[DFT-HSE06] TaNb3P8 (P1, #1), +2.4% (001) biaxial strain: calculated energy band gap = 0.0 eV